Relaxed structures from a DFT study of Ru on Ti's site at the prismatic ⟨a⟩ edge dislocation in Ti (P63/mmc)

They can include metastable forms and reference structures, such as a clean host or a free molecule. Learned potentials proposed many of the starting structures, and made any amorphous part.

The defect in the dipole's cell (RuTi647), relaxed in PBEsol with the first 424 atoms held:
648
Lattice="39.0903 0 0 1.3669 30.2865 0 0 0 9.1859" pbc="T T T"
Ti 32.385 1.411 0.001
Ti 23.411 1.481 0.001
Ti 35.373 1.464 0.001
Ti 38.375 1.549 0.001
Ti 20.424 1.571 0.001
Ti 2.349 1.72 0.001
Ti 17.387 1.731 0.001
Ti 5.351 1.794 0.001
Ti 8.366 1.8 0.001
Ti 11.387 1.804 0.001
Ti 14.396 1.802 0.001
Ti 24.913 3.932 0.001
Ti 27.893 3.876 0.001
Ti 30.874 3.868 0.001
Ti 33.861 3.909 0.001
Ti 21.937 4.013 0.001
Ti 36.849 3.979 0.001
Ti 0.764 4.079 0.001
Ti 18.945 4.115 0.001
Ti 3.854 4.269 0.001
Ti 6.862 4.295 0.001
Ti 9.87 4.295 0.001
Ti 12.877 4.305 0.001
Ti 15.878 4.289 0.001
Ti 26.432 6.398 0.001
Ti 29.382 6.362 0.001
Ti 32.337 6.375 0.001
Ti 35.302 6.436 0.001
Ti 23.477 6.478 0.001
Ti 38.282 6.525 0.001
Ti 2.228 6.642 0.002
Ti 20.506 6.574 0.001
Ti 17.483 6.685 0.001
Ti 5.391 6.898 0.001
Ti 8.375 6.884 0.002
Ti 11.351 6.891 0.001
Ti 14.333 6.92 0.001
Ti 27.943 8.894 0.002
Ti 30.827 8.877 0.002
Ti 33.71 8.913 0.002
Ti 25.071 8.961 0.001
Ti 36.578 9 0.001
Ti 22.211 9.059 0.001
Ti 39.423 9.109 0.001
Ti 19.377 9.171 0.001
Ti 3.113 9.296 0.001
Ti 16.602 9.344 0.001
Ti 5.839 9.607 0.001
Ti 8.523 9.632 0
Ti 11.192 9.638 0.001
Ti 13.875 9.627 0
Ti 37.869 11.627 0.001
Ti 20.923 11.703 0.001
Ti 1.561 11.802 0.001
Ti 18.141 11.864 0.001
Ti 4.327 12.024 0.001
Ti 15.372 12.058 0
Ti 7.117 12.158 0
Ti 9.85 12.176 0
Ti 12.583 12.172 0
Ti 39.161 14.312 0.001
Ti 2.85 14.49 0
Ti 16.836 14.532 0
Ti 5.649 14.619 0
Ti 14.035 14.642 0
Ti 8.451 14.713 0
Ti 11.234 14.721 0
Ti 1.383 16.986 0.001
Ti 4.19 17.102 0
Ti 15.478 17.134 0
Ti 7.008 17.199 0
Ti 12.66 17.216 0
Ti 9.834 17.254 0
Ti 2.712 19.585 0
Ti 16.933 19.626 0.001
Ti 5.546 19.679 0
Ti 8.393 19.742 0
Ti 14.098 19.705 0
Ti 11.25 19.751 0
Ti 1.205 22.046 0.001
Ti 4.048 22.139 0
Ti 6.919 22.209 0
Ti 9.806 22.24 0
Ti 12.693 22.23 0
Ti 15.567 22.177 0
Ti 2.381 24.583 0.001
Ti 17.145 24.63 0.001
Ti 5.343 24.656 0.001
Ti 8.299 24.703 0.001
Ti 11.252 24.716 0.001
Ti 14.201 24.69 0
Ti 39.858 26.967 0.001
Ti 3.774 27.076 0.001
Ti 6.763 27.138 0.001
Ti 15.732 27.129 0.001
Ti 18.709 27.059 0.001
Ti 9.754 27.17 0.001
Ti 12.748 27.167 0.001
Ti 38.268 29.313 0.001
Ti 2.236 29.48 0.001
Ti 20.234 29.476 0.001
Ti 5.241 29.573 0.001
Ti 8.236 29.614 0.001
Ti 11.249 29.623 0.001
Ti 14.257 29.614 0.001
Ti 17.243 29.571 0.001
Ti 33.896 0.686 2.298
Ti 21.884 0.766 2.297
Ti 36.899 0.769 2.298
Ti 0.867 0.935 2.298
Ti 18.854 0.921 2.297
Ti 3.864 1.004 2.298
Ti 6.856 1.041 2.298
Ti 9.875 1.048 2.298
Ti 12.889 1.037 2.298
Ti 15.872 0.995 2.297
Ti 26.385 3.129 2.298
Ti 29.379 3.104 2.298
Ti 32.376 3.125 2.298
Ti 23.403 3.187 2.298
Ti 35.368 3.178 2.298
Ti 20.412 3.292 2.297
Ti 38.373 3.281 2.298
Ti 2.346 3.454 2.298
Ti 5.339 3.489 2.298
Ti 8.357 3.471 2.298
Ti 11.383 3.473 2.298
Ti 14.395 3.491 2.297
Ti 17.376 3.454 2.297
Ti 24.949 5.619 2.298
Ti 27.9 5.572 2.298
Ti 30.854 5.567 2.298
Ti 33.814 5.604 2.298
Ti 22 5.694 2.297
Ti 36.776 5.669 2.298
Ti 0.678 5.772 2.298
Ti 19.022 5.796 2.297
Ti 3.771 5.925 2.298
Ti 6.843 5.861 2.298
Ti 9.865 5.852 2.298
Ti 12.887 5.869 2.298
Ti 15.95 5.94 2.297
Ti 29.377 8.042 2.298
Ti 23.627 8.146 2.298
Ti 26.494 8.072 2.298
Ti 32.266 8.056 2.298
Ti 35.148 8.111 2.298
Ti 20.787 8.239 2.297
Ti 38.002 8.199 2.298
Ti 1.756 8.311 2.298
Ti 7.156 8.42 2.299
Ti 9.861 8.409 2.297
Ti 12.566 8.43 2.298
Ti 17.958 8.35 2.297
Ti 4.507 8.522 2.297
Ti 15.214 8.545 2.297
Ti 22.278 10.708 2.297
Ti 36.501 10.655 2.298
Ti 19.467 10.822 2.297
Ti 39.325 10.765 2.298
Ti 3.027 10.933 2.298
Ti 8.491 11.031 2.296
Ti 11.216 11.036 2.297
Ti 16.682 10.976 2.297
Ti 5.783 11.106 2.297
Ti 13.925 11.126 2.296
Ti 37.844 13.247 2.298
Ti 1.539 13.408 2.297
Ti 18.159 13.468 2.297
Ti 4.312 13.583 2.297
Ti 15.382 13.616 2.296
Ti 7.101 13.678 2.296
Ti 9.845 13.676 2.296
Ti 12.59 13.691 2.296
Ti 39.16 15.911 2.297
Ti 2.842 16.089 2.297
Ti 16.836 16.133 2.297
Ti 5.642 16.208 2.297
Ti 14.029 16.231 2.296
Ti 8.444 16.283 2.297
Ti 11.225 16.29 2.296
Ti 1.352 18.601 2.297
Ti 4.16 18.729 2.297
Ti 6.988 18.82 2.297
Ti 12.653 18.835 2.297
Ti 15.484 18.76 2.297
Ti 9.82 18.866 2.297
Ti 2.621 21.239 2.297
Ti 5.482 21.335 2.297
Ti 16.987 21.277 2.297
Ti 8.358 21.395 2.297
Ti 11.242 21.402 2.297
Ti 14.12 21.357 2.297
Ti 39.953 23.716 2.297
Ti 3.851 23.811 2.297
Ti 15.668 23.847 2.297
Ti 6.816 23.886 2.297
Ti 9.772 23.919 2.297
Ti 12.721 23.905 2.297
Ti 2.291 26.268 2.297
Ti 5.279 26.346 2.297
Ti 17.201 26.312 2.297
Ti 8.265 26.399 2.297
Ti 11.247 26.414 2.297
Ti 14.226 26.38 2.297
Ti 39.85 28.698 2.297
Ti 3.764 28.789 2.297
Ti 6.75 28.849 2.297
Ti 15.731 28.833 2.297
Ti 18.706 28.764 2.297
Ti 9.744 28.885 2.297
Ti 12.745 28.879 2.297
Ti 32.385 1.41 4.594
Ti 23.411 1.481 4.594
Ti 35.373 1.464 4.594
Ti 38.375 1.549 4.594
Ti 20.424 1.571 4.594
Ti 2.349 1.72 4.594
Ti 17.387 1.73 4.594
Ti 5.351 1.794 4.594
Ti 8.366 1.8 4.594
Ti 11.387 1.803 4.594
Ti 14.396 1.802 4.594
Ti 24.913 3.932 4.594
Ti 27.893 3.875 4.594
Ti 30.874 3.868 4.594
Ti 33.861 3.909 4.594
Ti 21.937 4.013 4.594
Ti 36.849 3.979 4.594
Ti 0.764 4.079 4.594
Ti 18.945 4.115 4.594
Ti 3.854 4.269 4.594
Ti 6.862 4.295 4.594
Ti 9.87 4.295 4.594
Ti 12.877 4.305 4.594
Ti 15.878 4.289 4.594
Ti 26.432 6.398 4.594
Ti 29.382 6.362 4.594
Ti 32.337 6.375 4.594
Ti 35.302 6.436 4.594
Ti 23.477 6.478 4.594
Ti 38.282 6.525 4.594
Ti 2.228 6.642 4.595
Ti 20.506 6.574 4.594
Ti 17.483 6.685 4.594
Ti 5.39 6.898 4.594
Ti 8.375 6.884 4.595
Ti 11.351 6.89 4.594
Ti 14.332 6.92 4.594
Ti 27.943 8.894 4.594
Ti 30.827 8.877 4.595
Ti 33.71 8.913 4.595
Ti 25.071 8.961 4.594
Ti 36.578 9 4.594
Ti 22.211 9.059 4.594
Ti 39.423 9.109 4.594
Ti 19.377 9.171 4.594
Ti 3.113 9.296 4.594
Ti 16.602 9.344 4.594
Ti 5.839 9.607 4.594
Ti 8.523 9.632 4.593
Ti 11.192 9.638 4.594
Ti 13.875 9.628 4.593
Ti 37.869 11.626 4.594
Ti 20.923 11.703 4.594
Ti 1.561 11.802 4.594
Ti 18.142 11.864 4.594
Ti 4.327 12.024 4.593
Ti 15.372 12.058 4.593
Ti 7.117 12.158 4.593
Ti 9.85 12.176 4.593
Ti 12.583 12.172 4.593
Ti 39.161 14.313 4.594
Ti 2.85 14.49 4.593
Ti 16.836 14.532 4.593
Ti 5.649 14.619 4.593
Ti 14.035 14.642 4.593
Ti 8.451 14.714 4.593
Ti 11.234 14.721 4.593
Ti 1.383 16.986 4.594
Ti 4.19 17.102 4.593
Ti 15.478 17.134 4.593
Ti 7.008 17.199 4.593
Ti 12.66 17.216 4.593
Ti 9.834 17.254 4.593
Ti 2.712 19.585 4.593
Ti 16.933 19.626 4.593
Ti 5.546 19.679 4.593
Ti 8.393 19.742 4.593
Ti 14.098 19.705 4.593
Ti 11.25 19.751 4.593
Ti 1.205 22.046 4.594
Ti 4.048 22.139 4.593
Ti 6.919 22.209 4.593
Ti 9.806 22.24 4.593
Ti 12.693 22.23 4.593
Ti 15.567 22.177 4.593
Ti 2.381 24.582 4.593
Ti 17.145 24.63 4.593
Ti 5.343 24.656 4.594
Ti 8.299 24.703 4.593
Ti 11.252 24.716 4.593
Ti 14.201 24.69 4.593
Ti 39.858 26.967 4.594
Ti 3.774 27.076 4.594
Ti 6.763 27.138 4.594
Ti 15.732 27.129 4.594
Ti 18.709 27.059 4.594
Ti 9.754 27.17 4.594
Ti 12.748 27.167 4.594
Ti 38.268 29.313 4.594
Ti 2.236 29.48 4.594
Ti 20.234 29.476 4.594
Ti 5.241 29.573 4.594
Ti 8.236 29.614 4.594
Ti 11.249 29.623 4.594
Ti 14.257 29.615 4.594
Ti 17.243 29.571 4.594
Ti 33.896 0.685 6.891
Ti 21.884 0.766 6.89
Ti 36.899 0.769 6.89
Ti 0.867 0.935 6.891
Ti 18.854 0.92 6.89
Ti 3.864 1.004 6.89
Ti 6.856 1.041 6.891
Ti 9.875 1.048 6.891
Ti 12.889 1.037 6.89
Ti 15.872 0.995 6.89
Ti 26.385 3.129 6.891
Ti 29.379 3.104 6.891
Ti 32.376 3.125 6.891
Ti 23.403 3.187 6.89
Ti 35.368 3.178 6.891
Ti 20.412 3.292 6.89
Ti 38.373 3.281 6.891
Ti 2.346 3.454 6.891
Ti 5.339 3.489 6.891
Ti 8.357 3.471 6.891
Ti 11.383 3.473 6.891
Ti 14.395 3.491 6.89
Ti 17.376 3.454 6.89
Ti 24.949 5.619 6.891
Ti 27.901 5.572 6.891
Ti 30.854 5.567 6.891
Ti 33.814 5.604 6.891
Ti 22 5.694 6.89
Ti 36.776 5.669 6.891
Ti 0.678 5.773 6.891
Ti 19.022 5.796 6.89
Ti 3.771 5.925 6.891
Ti 6.843 5.861 6.89
Ti 9.865 5.852 6.891
Ti 12.887 5.869 6.891
Ti 15.95 5.94 6.89
Ti 29.377 8.042 6.891
Ti 23.627 8.146 6.891
Ti 26.494 8.072 6.891
Ti 32.266 8.056 6.891
Ti 35.148 8.111 6.891
Ti 20.787 8.239 6.89
Ti 38.002 8.199 6.891
Ti 1.756 8.311 6.891
Ti 7.156 8.42 6.893
Ti 9.861 8.409 6.89
Ti 12.566 8.43 6.89
Ti 17.958 8.35 6.89
Ti 4.507 8.522 6.89
Ti 15.214 8.545 6.89
Ti 22.278 10.708 6.89
Ti 36.501 10.655 6.891
Ti 19.467 10.822 6.89
Ti 39.325 10.765 6.891
Ti 3.027 10.933 6.891
Ti 8.491 11.031 6.889
Ti 11.216 11.037 6.89
Ti 16.682 10.977 6.89
Ti 5.783 11.106 6.89
Ti 13.925 11.126 6.889
Ti 37.844 13.247 6.891
Ti 1.539 13.408 6.89
Ti 18.159 13.468 6.89
Ti 4.312 13.583 6.89
Ti 15.382 13.616 6.889
Ti 7.101 13.678 6.889
Ti 9.845 13.676 6.89
Ti 12.59 13.691 6.889
Ti 39.16 15.911 6.89
Ti 2.842 16.089 6.89
Ti 16.835 16.133 6.89
Ti 5.642 16.209 6.89
Ti 14.029 16.231 6.89
Ti 8.444 16.283 6.89
Ti 11.226 16.29 6.89
Ti 1.352 18.601 6.89
Ti 4.16 18.729 6.89
Ti 6.988 18.82 6.89
Ti 12.653 18.835 6.89
Ti 15.484 18.76 6.89
Ti 9.82 18.866 6.89
Ti 2.621 21.239 6.89
Ti 5.482 21.335 6.89
Ti 16.987 21.277 6.89
Ti 8.358 21.395 6.89
Ti 11.242 21.402 6.89
Ti 14.12 21.357 6.89
Ti 39.953 23.716 6.89
Ti 3.851 23.811 6.89
Ti 15.668 23.847 6.89
Ti 6.816 23.886 6.89
Ti 9.772 23.919 6.89
Ti 12.721 23.905 6.89
Ti 2.291 26.268 6.89
Ti 5.279 26.346 6.89
Ti 17.201 26.312 6.89
Ti 8.265 26.399 6.89
Ti 11.247 26.414 6.89
Ti 14.226 26.38 6.89
Ti 39.85 28.698 6.89
Ti 3.764 28.789 6.89
Ti 6.75 28.849 6.89
Ti 15.731 28.832 6.89
Ti 18.706 28.764 6.89
Ti 9.744 28.885 6.89
Ti 12.745 28.879 6.89
Ti 29.389 1.389 0.003
Ti 29.388 11.422 0.001
Ti 32.219 11.444 0.002
Ti 26.558 11.48 0
Ti 35.052 11.515 0.001
Ti 23.73 11.57 0.003
Ti 27.999 14.018 0.004
Ti 30.771 14 0
Ti 33.576 14.046 -0.001
Ti 36.383 14.146 0.002
Ti 22.395 14.215 0.003
Ti 19.619 14.381 0.006
Ti 29.365 16.638 0.002
Ti 32.116 16.594 0.005
Ti 23.842 16.724 0.036
Ti 34.909 16.66 0.001
Ti 37.686 16.82 0.001
Ti 25.266 19.187 0.008
Ti 30.704 19.263 0.01
Ti 36.191 19.305 0.004
Ti 19.746 19.524 0.01
Ti 38.98 19.467 0
Ti 21.288 21.992 0.016
Ti 35.352 24.342 0.003
Ti 26.244 24.387 0.038
Ti 29.27 24.425 0.01
Ti 20.125 24.538 0.019
Ti 24.733 26.803 0.013
Ti 30.778 26.81 0.009
Ti 33.806 26.787 0.004
Ti 36.798 26.792 0
Ti 21.723 26.92 0
Ti 29.252 29.231 0.001
Ti 32.279 29.229 -0.001
Ti 26.245 29.26 0.004
Ti 35.278 29.255 0.003
Ti 27.939 19.302 0.088
Ti 24.101 21.796 0.096
Ti 29.376 21.873 0.102
Ti 24.878 0.691 2.298
Ti 27.872 0.662 2.298
Ti 30.896 0.658 2.298
Ti 27.95 10.547 2.298
Ti 30.806 10.532 2.298
Ti 25.11 10.614 2.297
Ti 33.658 10.576 2.298
Ti 29.375 13.033 2.298
Ti 26.551 13.101 2.298
Ti 32.201 13.067 2.298
Ti 35.024 13.143 2.298
Ti 23.74 13.201 2.297
Ti 20.939 13.315 2.297
Ti 27.991 15.587 2.298
Ti 30.753 15.567 2.298
Ti 33.565 15.628 2.298
Ti 25.19 15.679 2.297
Ti 36.372 15.741 2.298
Ti 22.374 15.826 2.297
Ti 19.609 16.001 2.297
Ti 26.6 18.121 2.297
Ti 29.387 18.131 2.298
Ti 32.112 18.111 2.298
Ti 34.894 18.2 2.297
Ti 23.863 18.406 2.297
Ti 37.664 18.413 2.297
Ti 21.116 18.507 2.297
Ti 18.303 18.653 2.297
Ti 33.458 20.629 2.297
Ru 28.431 20.689 2.297
Ti 30.822 20.66 2.298
Ti 25.849 20.781 2.297
Ti 36.135 20.931 2.298
Ti 22.705 20.963 2.297
Ti 38.883 21.119 2.297
Ti 19.861 21.181 2.297
Ti 27.795 23.319 2.297
Ti 30.772 23.402 2.298
Ti 33.742 23.352 2.298
Ti 24.709 23.533 2.298
Ti 21.692 23.642 2.298
Ti 36.917 23.604 2.297
Ti 18.634 23.75 2.297
Ti 26.273 26.013 2.298
Ti 29.234 25.994 2.298
Ti 32.272 25.977 2.298
Ti 35.283 25.987 2.298
Ti 23.202 26.075 2.298
Ti 20.18 26.232 2.297
Ti 38.376 26.165 2.297
Ti 24.72 28.526 2.298
Ti 27.738 28.478 2.298
Ti 30.762 28.488 2.298
Ti 33.778 28.476 2.298
Ti 36.785 28.526 2.298
Ti 21.711 28.653 2.297
Ti 27.94 19.302 4.508
Ti 24.101 21.796 4.5
Ti 29.375 21.873 4.493
Ti 26.391 1.418 4.598
Ti 29.39 1.389 4.593
Ti 29.388 11.422 4.595
Ti 32.219 11.444 4.594
Ti 26.558 11.48 4.595
Ti 35.052 11.515 4.595
Ti 23.73 11.57 4.591
Ti 27.999 14.018 4.592
Ti 30.771 14 4.596
Ti 33.576 14.046 4.597
Ti 25.19 14.092 4.596
Ti 36.383 14.145 4.594
Ti 22.395 14.215 4.593
Ti 19.619 14.381 4.588
Ti 26.629 16.607 4.597
Ti 29.365 16.639 4.594
Ti 32.116 16.594 4.591
Ti 23.841 16.724 4.559
Ti 34.909 16.66 4.595
Ti 37.686 16.82 4.594
Ti 21.07 16.89 4.6
Ti 18.284 17.036 4.601
Ti 25.266 19.187 4.586
Ti 33.429 19.162 4.6
Ti 30.704 19.263 4.587
Ti 36.191 19.305 4.591
Ti 22.53 19.381 4.638
Ti 19.746 19.524 4.585
Ti 38.98 19.467 4.594
Ti 34.737 21.74 4.603
Ti 32.091 21.874 4.602
Ti 37.466 21.932 4.598
Ti 21.288 21.992 4.579
Ti 18.435 22.093 4.6
Ti 35.352 24.342 4.593
Ti 23.143 24.398 4.617
Ti 26.245 24.387 4.558
Ti 29.271 24.425 4.586
Ti 32.298 24.426 4.598
Ti 20.124 24.538 4.576
Ti 38.477 24.481 4.596
Ti 24.733 26.803 4.583
Ti 27.742 26.803 4.614
Ti 30.777 26.81 4.586
Ti 33.806 26.787 4.592
Ti 36.798 26.792 4.595
Ti 21.723 26.919 4.596
Ti 29.252 29.232 4.594
Ti 32.278 29.229 4.596
Ti 23.261 29.328 4.599
Ti 26.245 29.26 4.591
Ti 35.278 29.255 4.593
Ti 26.7 21.861 4.816
Ti 24.867 0.686 6.891
Ti 27.883 0.661 6.891
Ti 30.895 0.661 6.891
Ti 27.951 10.544 6.891
Ti 30.807 10.532 6.891
Ti 25.107 10.613 6.89
Ti 33.658 10.578 6.891
Ti 29.374 13.032 6.891
Ti 26.553 13.101 6.891
Ti 32.2 13.067 6.891
Ti 35.024 13.148 6.891
Ti 23.736 13.188 6.89
Ti 20.933 13.316 6.89
Ti 27.977 15.582 6.891
Ti 30.757 15.571 6.891
Ti 33.556 15.641 6.891
Ti 25.168 15.69 6.89
Ti 36.367 15.744 6.891
Ti 22.395 15.812 6.89
Ti 19.611 15.974 6.89
Ti 26.639 18.131 6.89
Ti 29.334 18.15 6.891
Ti 32.073 18.113 6.891
Ti 23.849 18.243 6.89
Ti 34.883 18.211 6.89
Ti 37.656 18.413 6.89
Ti 21.062 18.507 6.89
Ti 18.3 18.67 6.89
Ti 33.399 20.641 6.89
Ti 25.325 20.664 6.89
Ti 28.099 20.666 6.89
Ti 30.738 20.656 6.891
Ti 36.12 20.916 6.891
Ti 22.686 21.091 6.89
Ti 38.882 21.118 6.89
Ti 19.873 21.166 6.89
Ti 24.788 23.402 6.891
Ti 30.78 23.413 6.891
Ti 33.748 23.359 6.891
Ti 27.811 23.499 6.891
Ti 36.908 23.603 6.89
Ti 21.589 23.656 6.891
Ti 18.635 23.769 6.89
Ti 26.211 25.992 6.891
Ti 29.288 25.998 6.891
Ti 32.282 25.995 6.891
Ti 35.281 25.986 6.891
Ti 23.214 26.089 6.891
Ti 20.182 26.215 6.891
Ti 38.377 26.167 6.89
Ti 24.73 28.509 6.891
Ti 27.731 28.496 6.891
Ti 30.762 28.481 6.891
Ti 33.789 28.477 6.891
Ti 36.786 28.528 6.891
Ti 21.701 28.651 6.89
Ti 26.7 21.86 8.964
Ti 22.529 19.381 9.143
Ti 26.391 1.418 9.184
Ti 25.19 14.092 9.184
Ti 26.63 16.607 9.184
Ti 21.07 16.89 9.181
Ti 18.284 17.036 9.18
Ti 33.429 19.162 9.181
Ti 34.737 21.74 9.18
Ti 32.092 21.873 9.178
Ti 37.466 21.932 9.184
Ti 18.435 22.093 9.18
Ti 23.143 24.398 9.165
Ti 32.299 24.426 9.184
Ti 38.477 24.481 9.185
Ti 27.741 26.804 9.167
Ti 23.261 29.328 9.182
